DFT results

1. ScRhCu2 (I4/mmm), (100) slab, 7.3 Å thin film: r²SCAN workfunction 3.70 eV